Computed values

Formula, Case, Method, Shortest bond of Sc (at its best place at the wall) [Å], Bader charge of Sc (at its best place at the wall) [e], Shortest bond of Sc (in its preferred domain) [Å], Bader charge of Sc (in its preferred domain) [e]
Sc-for-Al substitution at the (21-30) 180° domain wall of wurtzite-structure AlN, "an IDB* with a kink every 2½ cells, whose step moves those kinks, at -2% biaxial strain across the polar axis, charge 0, one defect per 81 Å² of wall", r2SCAN+rVV10, 2.02, 1.87, 2.01, 1.87